Computed values

* tetragonal tungsten disilicide (space group #139), B(i) defect, lowest-energy site, B coordinated by 4 Si and 4 W, B from B2H6 with H2 as by-product: r2SCAN (remark: not checked against measurements) solution energy E_sol excluding zero-point energy 2.88 eV, E_sol (with ZPE) 2.56 eV
* MoP (space group P-6m2), Co on P's site, rich limits set by the pure elements or spontaneous vacancies, ignoring other compounds: RPBE on r2SCAN geometries (remark: not checked against measurements) heat of solution of bulk cobalt at the Mo-rich limit 1.65 eV, heat of solution of bulk cobalt at the P-rich limit 2.90 eV
* low-density non-crystalline SiO2, one CO molecule, energetically preferred site in one glass model, centered 3.02 Å from the nearest atom of the unperturbed network, closest approach C–O at 3.00 Å: rev-vdW-DF2 on r2SCAN+rVV10 geometries (remark: not checked against measurements; the glass is a bond-switching model) dissolution energy (referenced to the free gas, negative if favorable) -0.26 eV
* interstitial Mg in amorphous W2C, geometry-optimized from the largest cavities, site average: r2SCAN (remark: not checked against measurements; a learned potential made the glass) E_sol (ref. bulk Mg) 0.81 eV
* ZrO2 (amorphous), one H2 molecule, energetically preferred site in one glass model, centered 2.45 Å from the nearest atom of the unperturbed network, closest approach H–O at 2.38 Å: PBE0-D3(BJ) on r2SCAN+rVV10 geometries (remark: not checked against measurements; a learned potential made the glass; for the intact gas, which may also react with the glass) dissolution energy (referenced to the free gas, negative if favorable) 0.02 eV
* cubic zirconium mononitride (space group #225), F trapped at a vacancy of Zr, F coordinated by 3 Zr and 4 N, vacancy formation energy included, F referenced to F2 gas and removed Zr to elemental Zr: r2SCAN (remark: not checked against measurements) solution energy E_sol excluding zero-point energy 0.84 eV, E_sol (with ZPE) 0.88 eV
* interstitial Ru in amorphous LaAlO3, q = +1, midgap Fermi level, mean over the most stable site in each supercell: PBEsol on r2SCAN geometries (remark: not checked against measurements; a learned potential made the glass) E_sol (ref. bulk Ru) 3.12 eV, E_sol vs. isolated Ru atom -4.65 eV
* interstitial K in amorphous W2N, geometry-optimized from the largest cavities, site average: r2SCAN (remark: not checked against measurements; a learned potential made the glass) E_sol (ref. bulk K) 1.28 eV
* cubic tantalum monocarbide (space group #225), Ge(C) defect, chemical potentials bounded by the elemental phases or spontaneous vacancy formation, competing compounds not considered: PBEsol on r2SCAN geometries (remark: not checked against measurements) heat of solution of bulk germanium at the Ta-rich limit 3.86 eV, heat of solution of bulk germanium at the C-rich limit 4.29 eV
* cubic ruthenium aluminide (space group #221), Ag(Ru) defect, chemical potentials bounded by the elemental phases or spontaneous vacancy formation, competing compounds not considered: optB86b-vdW on r2SCAN geometries (remark: not checked against measurements) heat of solution of bulk silver at the Ru-rich limit 0.51 eV, heat of solution of bulk silver at the Al-rich limit -0.74 eV
* interstitial Ag in amorphous As2Se3, q = -1, midgap Fermi level, mean over the most stable site in each supercell: PBEsol on r2SCAN geometries (remark: not checked against measurements; a learned potential made the glass; the guest binds to a flaw of the glass in some cells) E_sol (ref. bulk Ag) -0.12 eV, E_sol vs. isolated Ag atom -3.21 eV
* an extra Al atom in amorphous Ta39Al14N47, relaxed from the largest voids, mean over sites: RPBE on r2SCAN geometries (remark: not checked against measurements; a learned potential made the glass) E_sol (ref. bulk Al) 0.92 eV
* interstitial Ge in amorphous Al2O3, q = +4, midgap Fermi level, mean over the most stable site in each supercell: r2SCAN+rVV10 on r2SCAN geometries (remark: not checked against measurements; a learned potential made the glass) E_sol (ref. bulk Ge) 3.73 eV, E_sol vs. isolated Ge atom -0.33 eV
* cubic cobalt disilicide (space group #225), Sn(Co) defect: RPBE on r2SCAN geometries (remark: not checked against measurements) solution energy of Sn relative to bulk Sn and bulk Co 3.82 eV
* Ni3Al (space group Pm-3m), interstitial Cl, most stable site, Cl taken from Cl2 gas: RPBE on rescaled r2SCAN geometries (remark: not checked against measurements; run without spin, though r2SCAN would give the crystal moments; the small cell strains the interstitial, raising its energy) solution energy E_sol excluding zero-point energy 4.14 eV, ΔE_sol (with r2SCAN ZPE correction) 4.19 eV
* copper interstitial in hydrogenated silicon nitride glass (SiN:H), 20 at.% hydrogen, q = -1, midgap Fermi level, mean over the most stable site in each supercell: r2SCAN+rVV10 on r2SCAN geometries (remark: not checked against measurements; the glass is a bond-switching model; the guest binds to a flaw of the glass in some cells) E_sol (ref. bulk Cu) 1.65 eV, E_sol vs. isolated Cu atom -2.48 eV